Simulation summary

Sn2SiGe3 [P3m1]
functional: HSE06
remark: doubtful: it includes the strain energy of another functional's geometry
ΔE_f: 0.10 eV/atom

SrMnIrP2 [I-4m2]
functional: PBEsol
ΔE_f: -0.87 eV/atom

Mg4SnSe2Te3 [R3m], (0001) biaxial strain, ε = -1%
functional: PET-OMat-S (machine-learned potential)
remark: without LO-TO splitting
highest Γ-point phonon frequency: 283 cm-1

V3SnN [Pm-3m]
functional: PBEsol
density of electronic states g(E) within roughly 0.2 eV on either side of the Fermi level: 1.059 states/eV per atom
Voigt–Reuss–Hill shear modulus: 93.19 GPa
Hill-averaged Young's modulus: 244.7 GPa
stiffness matrix element C11: 368.7 GPa
stiffness matrix element C12: 142.3 GPa
stiffness matrix element C44: 81.81 GPa

Ca2WO5 [C2/c]
functional: PBEsol
average high-frequency dielectric constant: 4.621
zero-frequency electronic refractive index (directional average): 2.150

ordered Zn0.5Cd0.5I2 [P222_1]
functional: optB88-vdW
conduction-band effective mass: 0.33 m₀

MgCd2Sn [P4/mmm]
functional: r²SCAN
theoretical energy band gap: 0.00 eV

SrCa2As2 [P-3m1]
functional: HSE06
theoretical smallest direct gap: 2.369 eV
harmonic mean of the directional hole effective masses: 0.510 m₀

MgCu2SiS2Se2 [C2]
functional: r²SCAN
average high-frequency dielectric constant: 6.598
zero-frequency electronic refractive index (directional average): 2.569

TbRu2B2 [I4/mmm]
functional: PBEsol+SOC
density of electronic states g(E) within roughly 0.2 eV on either side of the Fermi level: 1.681 states/eV per atom
maximum local spin moment: 5.761 μB
largest single-atom μ_orb (magnitude): 1.478 μB

MgPtSi [F-43m]
functional: r2SCAN+SOC
density of electronic states g(E) within roughly 0.2 eV on either side of the Fermi level: 0.427 states/eV per atom
average electron speed at the Fermi level: 8.800 10⁵ m/s

Hg4SSe2Te [R3m]
functional: PET-OMat-S (machine-learned potential)
ΔE_f: -0.15 eV/atom

RbOsF6 [R-3m]
functional: optB86b-vdW
maximum local spin moment: 2.173 μB

B3 beryllium sulfide, (111) biaxial strain, ε = -0.5%
functional: r²SCAN
lowest zone-center optical phonon frequency (negative if imaginary): 558.6 cm-1
average κ_L at 300 K: 158.2 W m⁻¹ K⁻¹
lattice thermal conductivity perpendicular to the c axis at 300 K: 156.8 W m⁻¹ K⁻¹
lattice thermal conductivity κ_L along c at 300 K: 160.8 W m⁻¹ K⁻¹
direction-averaged lattice contribution to the thermal conductivity at 300 K with every element isotopically pure: 172.5 W m⁻¹ K⁻¹

ZrIn3 [I4/mmm], +2.4% (001) biaxial strain, out-of-plane dimension fixed
functional: r2SCAN+D3(BJ)-ATM
density of electronic states g(E) within roughly 0.2 eV on either side of the Fermi level: 0.374 states/eV per atom
average electron speed at the Fermi level: 6.256 10⁵ m/s
strain-induced change in total energy: 17.06 meV atom⁻¹
average in-plane stress (tensile positive): 4.756 GPa

NiAu3 [P4/mmm], -4.5% biaxial strain in the (001) plane
functional: PBEsol
density of electronic states g(E) within roughly 0.2 eV on either side of the Fermi level: 0.606 states/eV per atom
average electron speed at the Fermi level: 5.292 10⁵ m/s
strain-induced change in total energy: 14.97 meV atom⁻¹
average in-plane stress (tensile positive): -4.292 GPa